First-principles data

Task: estimate the DFT-r2SCAN result for tetragonal LaCuGeF (space group P4/nmm).
Answer: plasma frequency 3.43 eV, Fermi-surface rms average of vF 4.80 ×10⁵ m/s, ρ0λ product 20.6 ×10⁻¹⁶ Ω m², lowest Drude plasma frequency 0.54 eV, largest principal value of ωp 4.19 eV and product of resistivity and electron mean free path along the most favourable axis 13.8 ×10⁻¹⁶ Ω m²

Task: estimate the DFT-r2SCAN result for orthorhombic La3Ni4 (space group Immm).
Answer: plasma frequency 3.28 eV, Fermi-surface rms average of vF 3.27 ×10⁵ m/s, ρ0λ product 16.1 ×10⁻¹⁶ Ω m², lowest Drude plasma frequency 2.39 eV, largest principal value of ωp 3.67 eV and product of resistivity and electron mean free path along the most favourable axis 12.7 ×10⁻¹⁶ Ω m²

Q: What does DFT-r2SCAN give for orthorhombic TiMnPt2 (space group Pmmm)?
A: The plasma frequency is 4.58 eV, the Fermi-surface rms average of vF is 4.32 ×10⁵ m/s, the ρ0λ product is 11.4 ×10⁻¹⁶ Ω m², the lowest Drude plasma frequency is 3.51 eV, the largest principal value of ωp is 5.69 eV and the product of resistivity and electron mean free path along the most favourable axis is 8.18 ×10⁻¹⁶ Ω m².

Task: estimate the DFT-r2SCAN result for hexagonal Zr6GaSb2 (space group P-62m).
Answer: plasma frequency 2.11 eV, Fermi-surface rms average of vF 3.67 ×10⁵ m/s, ρ0λ product 41.7 ×10⁻¹⁶ Ω m², lowest Drude plasma frequency 1.35 eV, largest principal value of ωp 3.11 eV and product of resistivity and electron mean free path along the most favourable axis 19.7 ×10⁻¹⁶ Ω m²

Q: What does DFT-r2SCAN give for hexagonal ordered Sr0.5Ca0.5GaSi (space group P6_3/mmc)?
A: The plasma frequency is 3.13 eV, the Fermi-surface rms average of vF is 4.48 ×10⁵ m/s, the ρ0λ product is 23.3 ×10⁻¹⁶ Ω m², the lowest Drude plasma frequency is 3.12 eV, the largest principal value of ωp is 3.13 eV and the product of resistivity and electron mean free path along the most favourable axis is 22.7 ×10⁻¹⁶ Ω m².

Q: What does DFT-r2SCAN give for Sc4Sb2PSe (space group P2/m)?
A: The plasma frequency is 3.55 eV, the Fermi-surface rms average of vF is 6.04 ×10⁵ m/s, the ρ0λ product is 23.8 ×10⁻¹⁶ Ω m², the lowest Drude plasma frequency is 3.36 eV, the largest principal value of ωp is 3.68 eV and the product of resistivity and electron mean free path along the most favourable axis is 22.8 ×10⁻¹⁶ Ω m².

Task: estimate the DFT-r2SCAN result for tetragonal NiRhIr (space group I4mm).
Answer: plasma frequency 7.56 eV, Fermi-surface rms average of vF 4.88 ×10⁵ m/s, ρ0λ product 4.42 ×10⁻¹⁶ Ω m², lowest Drude plasma frequency 7.41 eV, largest principal value of ωp 7.63 eV and product of resistivity and electron mean free path along the most favourable axis 4.27 ×10⁻¹⁶ Ω m²

Q: What does DFT-r2SCAN give for orthorhombic Sr2Mo2N5 (space group Pmm2)?
A: The plasma frequency is 2.14 eV, the Fermi-surface rms average of vF is 3.12 ×10⁵ m/s, the ρ0λ product is 36.4 ×10⁻¹⁶ Ω m², the lowest Drude plasma frequency is 1.75 eV, the largest principal value of ωp is 2.44 eV and the product of resistivity and electron mean free path along the most favourable axis is 32.5 ×10⁻¹⁶ Ω m².

Q: What does DFT-r2SCAN give for orthorhombic YCuZn2 (space group Cmcm)?
A: The plasma frequency is 4.44 eV, the Fermi-surface rms average of vF is 5.20 ×10⁵ m/s, the ρ0λ product is 13.9 ×10⁻¹⁶ Ω m², the lowest Drude plasma frequency is 3.87 eV, the largest principal value of ωp is 5.02 eV and the product of resistivity and electron mean free path along the most favourable axis is 11.2 ×10⁻¹⁶ Ω m².

Q: What does DFT-r2SCAN give for orthorhombic Sc2Co2Ga (space group Immm)?
A: The plasma frequency is 2.96 eV, the Fermi-surface rms average of vF is 2.98 ×10⁵ m/s, the ρ0λ product is 19.3 ×10⁻¹⁶ Ω m², the lowest Drude plasma frequency is 1.83 eV, the largest principal value of ωp is 4.22 eV and the product of resistivity and electron mean free path along the most favourable axis is 10.9 ×10⁻¹⁶ Ω m².

Q: What does DFT-r2SCAN give for cubic CaYPd2 (space group Fm-3m)?
A: The plasma frequency is 5.80 eV, the Fermi-surface rms average of vF is 7.47 ×10⁵ m/s and the ρ0λ product is 11.3 ×10⁻¹⁶ Ω m².

Task: estimate the DFT-r2SCAN result for orthorhombic Ba2Zn3Al5 (space group Ibam).
Answer: plasma frequency 4.29 eV, Fermi-surface rms average of vF 6.19 ×10⁵ m/s, ρ0λ product 17.8 ×10⁻¹⁶ Ω m², lowest Drude plasma frequency 3.85 eV, largest principal value of ωp 4.62 eV and product of resistivity and electron mean free path along the most favourable axis 15.5 ×10⁻¹⁶ Ω m²

Q: What does DFT-r2SCAN give for monoclinic Pd2Au2Zn3 (space group C2/m)?
A: The plasma frequency is 6.73 eV, the Fermi-surface rms average of vF is 10.8 ×10⁵ m/s, the ρ0λ product is 12.3 ×10⁻¹⁶ Ω m², the lowest Drude plasma frequency is 6.20 eV, the largest principal value of ωp is 7.67 eV and the product of resistivity and electron mean free path along the most favourable axis is 9.38 ×10⁻¹⁶ Ω m².

Task: estimate the DFT-r2SCAN result for tetragonal YHfCu4 (space group P4/mmm).
Answer: plasma frequency 3.69 eV, Fermi-surface rms average of vF 4.97 ×10⁵ m/s, ρ0λ product 19.4 ×10⁻¹⁶ Ω m², lowest Drude plasma frequency 2.19 eV, largest principal value of ωp 4.25 eV and product of resistivity and electron mean free path along the most favourable axis 14.5 ×10⁻¹⁶ Ω m²

Q: What does DFT-r2SCAN give for hexagonal La3CuAl3Sn2 (space group P-62m)?
A: The plasma frequency is 2.94 eV, the Fermi-surface rms average of vF is 4.29 ×10⁵ m/s, the ρ0λ product is 25.1 ×10⁻¹⁶ Ω m², the lowest Drude plasma frequency is 2.61 eV, the largest principal value of ωp is 3.10 eV and the product of resistivity and electron mean free path along the most favourable axis is 22.7 ×10⁻¹⁶ Ω m².

Q: What does DFT-r2SCAN give for triclinic Mg3In2Sn6 (space group P-1)?
A: The plasma frequency is 5.83 eV, the Fermi-surface rms average of vF is 8.79 ×10⁵ m/s, the ρ0λ product is 13.5 ×10⁻¹⁶ Ω m², the lowest Drude plasma frequency is 5.07 eV, the largest principal value of ωp is 6.38 eV and the product of resistivity and electron mean free path along the most favourable axis is 11.6 ×10⁻¹⁶ Ω m².

Task: estimate the DFT-r2SCAN result for Sr3BiO6 (space group P21/c).
Answer: plasma frequency 0.59 eV, Fermi-surface rms average of vF 0.83 ×10⁵ m/s, ρ0λ product 136 ×10⁻¹⁶ Ω m², lowest Drude plasma frequency 0.43 eV, largest principal value of ωp 0.75 eV and product of resistivity and electron mean free path along the most favourable axis 103 ×10⁻¹⁶ Ω m²

Q: What does DFT-r2SCAN give for tetragonal SrAl2Sn2 (space group I4/mmm)?
A: The plasma frequency is 3.48 eV, the Fermi-surface rms average of vF is 7.64 ×10⁵ m/s, the ρ0λ product is 35.1 ×10⁻¹⁶ Ω m², the lowest Drude plasma frequency is 3.35 eV, the largest principal value of ωp is 3.72 eV and the product of resistivity and electron mean free path along the most favourable axis is 31.2 ×10⁻¹⁶ Ω m².

Q: What does r²SCAN+U+rVV10 give for tetragonal Rb2AgCuCl6 (space group I4/mmm)?
A: The plasma frequency is 1.69 eV, the Fermi-surface rms average of vF is 4.06 ×10⁵ m/s, the ρ0λ product is 71.7 ×10⁻¹⁶ Ω m², the lowest Drude plasma frequency is 1.43 eV, the largest principal value of ωp is 1.81 eV and the product of resistivity and electron mean free path along the most favourable axis is 63.4 ×10⁻¹⁶ Ω m².

Task: estimate the DFT-r2SCAN result for tetragonal SrAu8Al4 (space group I4/mmm).
Answer: plasma frequency 5.28 eV, Fermi-surface rms average of vF 7.86 ×10⁵ m/s, ρ0λ product 14.5 ×10⁻¹⁶ Ω m², lowest Drude plasma frequency 5.17 eV, largest principal value of ωp 5.50 eV and product of resistivity and electron mean free path along the most favourable axis 13.3 ×10⁻¹⁶ Ω m²

Q: What does DFT-r2SCAN give for monoclinic Sc6AuAl3 (space group P2_1/m)?
A: The plasma frequency is 1.54 eV, the Fermi-surface rms average of vF is 1.78 ×10⁵ m/s, the ρ0λ product is 40.3 ×10⁻¹⁶ Ω m², the lowest Drude plasma frequency is 1.21 eV, the largest principal value of ωp is 1.89 eV and the product of resistivity and electron mean free path along the most favourable axis is 26.5 ×10⁻¹⁶ Ω m².

Task: estimate the DFT-r2SCAN result for rhombohedral La6BiO12 (space group R-3).
Answer: plasma frequency 0.66 eV, Fermi-surface rms average of vF 0.66 ×10⁵ m/s, ρ0λ product 83.0 ×10⁻¹⁶ Ω m², lowest Drude plasma frequency 0.36 eV, largest principal value of ωp 0.76 eV and product of resistivity and electron mean free path along the most favourable axis 62.7 ×10⁻¹⁶ Ω m²

Q: What does DFT-r2SCAN give for tetragonal SrCu2SbAs (space group P4/nmm)?
A: The plasma frequency is 4.40 eV, the Fermi-surface rms average of vF is 6.69 ×10⁵ m/s, the ρ0λ product is 18.1 ×10⁻¹⁶ Ω m², the lowest Drude plasma frequency is 2.18 eV, the largest principal value of ωp is 5.17 eV and the product of resistivity and electron mean free path along the most favourable axis is 13.4 ×10⁻¹⁶ Ω m².

Task: estimate the DFT-r2SCAN result for tetragonal ScZn2Ge (space group P4/mmm).
Answer: plasma frequency 6.08 eV, Fermi-surface rms average of vF 9.32 ×10⁵ m/s, ρ0λ product 12.9 ×10⁻¹⁶ Ω m², lowest Drude plasma frequency 5.56 eV, largest principal value of ωp 6.32 eV and product of resistivity and electron mean free path along the most favourable axis 12.2 ×10⁻¹⁶ Ω m²